DFT results

According to LDA, RuAuC2O6 in R-3 has a lattice constant a of 4.766 Å, a length of lattice vector c of 15.76 Å, a crystal density of 6.721 g/cm3 and a ⟨dNN⟩ of 1.471 Å.